Task: estimate the r2SCAN+rVV10//rev-vdW-DF2 result for the process *cyclo-C5H5 → *CHCHCHCHCH on the Mo(110) facet (remark: the same calculation in rev-vdW-DF2 missed its lab check).
Answer: activation barrier from the adsorbed reactant 0.65 eV

Q: What does r2SCAN+rVV10//rev-vdW-DF2 give for the reaction CN* → C* + N* on N/Ti-terminated TiN(100) (remark: the same calculation in rev-vdW-DF2 missed its lab check; a much lower path may exist)?
A: The activation barrier from the adsorbed reactant is 3.60 eV.

Q: What does r2SCAN+rVV10//rev-vdW-DF2 give for CH$_2$CNCH$_2$* dissociation to CH$_2$NC* + CH$_2$* on CoSi$_2$(111)-Si (remark: the same calculation in rev-vdW-DF2 missed its lab check)?
A: The activation barrier from the adsorbed reactant is 0.57 eV.

Task: estimate the RPBE//rev-vdW-DF2 result for the reaction Al(CH3)F2* → Al(CH3)F* + F* on Ru(0001).
Answer: activation barrier from the adsorbed reactant 0.97 eV and energy of the transition state relative to the gas-phase reactant 0.38 eV

Task: estimate the rev-vdW-DF2 result for the reaction Ti(CH3)Cl* → TiCl* + CH3* on Si-terminated C54-TiSi2(111) (remark: this method missed its lab check).
Answer: activation barrier from the adsorbed reactant 0.08 eV

Q: What does rev-vdW-DF2 give for the reaction SiH3Cl* → SiH3* + Cl* on Ni/Si-terminated NiSi(111) (remark: this method missed its lab check; a lower path, on which other bonds change too, may exist)?
A: The activation barrier from the adsorbed reactant is 0.48 eV and the energy of the transition state relative to the gas-phase reactant is 0.13 eV.

Task: estimate the RPBE//rev-vdW-DF2 result for the dissociation of Al(N(CH$_3$)$_2$)2F* into Al(N(CH$_3$)$_2$)2* and F* on Al/Ir-terminated IrAl(110).
Answer: activation barrier from the adsorbed reactant 0.87 eV and energy of the transition state relative to the gas-phase reactant -0.55 eV

Task: estimate the rev-vdW-DF2 result for the surface reaction CH$_3$N(CH$_2$)CH$_2$CH$_2$N(CH$_3$)CH$_3$_ads → CH$_3$N(CH)CH$_2$CH$_2$N(CH$_3$)CH$_3$_ads + H_ads on CoAl(110), Al/Co termination (remark: this method missed its lab check).
Answer: activation barrier from the adsorbed reactant 0.24 eV

Q: What does optB88-vdW//rev-vdW-DF2 give for the decomposition of surface-bound CH$_3$CH$_2$CH$_2$CH$_2$ to surface-bound CH$_3$CH$_2$CH$_2$CH and hydrogen adatom on Ir(111) (remark: the same calculation in rev-vdW-DF2 missed its lab check)?
A: The activation barrier from the adsorbed reactant is 0.46 eV.

Q: What does r2SCAN+rVV10//rev-vdW-DF2 give for the reaction Ni(EtCp)2* → Ni(EtCp)* + (EtCp)* on Si-terminated NiSi2(111) (remark: the same calculation in rev-vdW-DF2 missed its lab check; the path may rise further; only an estimate, as no saddle converged)?
A: The activation barrier from the adsorbed reactant is 0.81 eV and the energy of the transition state relative to the gas-phase reactant is -0.65 eV.

Task: estimate the RPBE//rev-vdW-DF2 result for the reaction Al(Me-amd)(C2H5)2* → Al(Me-amd)(C2H5)* + C2H5* on Al/Ni-terminated NiAl(110) (Me-amd: N,N'-dimethylacetamidinate) (remark: the reactant is unbound in this method, so this means little).
Answer: activation barrier from the adsorbed reactant 0.29 eV

Task: estimate the RPBE//rev-vdW-DF2 result for cyclo[CH$_2$CH$_2$CHCHCH]* dissociation to CpH* and H* over Al/Sc-terminated Al$_3$Sc(111).
Answer: activation barrier from the adsorbed reactant 0.64 eV

Q: What does RPBE//rev-vdW-DF2 give for dissociation of adsorbed Al(CH$_3$)F into Al(CH$_3$)* and F* on Al-terminated Al$_3$Ti(110)?
A: The activation barrier from the adsorbed reactant is 0.50 eV.

Task: estimate the RPBE//rev-vdW-DF2 result for decomposition of adsorbed CHCHC to adsorbed CHC and adsorbed CH on Rh(111) with 4.0 preadsorbed N atoms per nm² (simulation cell of 1.01 nm² in the surface plane).
Answer: activation barrier from the adsorbed reactant 1.25 eV, reverse activation barrier from the separately adsorbed products 0.97 eV and energy of the transition state less that on the clean surface, both relative to the gas 0.41 eV

Q: What does RPBE//rev-vdW-DF2 give for the decomposition of surface-bound CH$_3$CHCH$_2$ to surface-bound CH$_3$CHCH and hydrogen adatom on W(110)?
A: The activation barrier from the adsorbed reactant is 0.31 eV and the energy of the transition state relative to the gas-phase reactant is -0.53 eV.

Q: What does optB88-vdW//rev-vdW-DF2 give for Rh(CH$_2$CCH$_2$)(CO)$_2$(ads) → Rh(CO)$_2$(ads) + CH$_2$CCH$_2$(ads) on RhSi(011) with Si termination, MnP structure type, axes b < a < c (remark: the same calculation in rev-vdW-DF2 missed its lab check)?
A: The activation barrier from the adsorbed reactant is 0.96 eV.